First-principles data

We ran r²SCAN+rVV10 on orthorhombic InRb2CsP2 (space group Ibam) and found that its calculated Eg is 0.9 eV.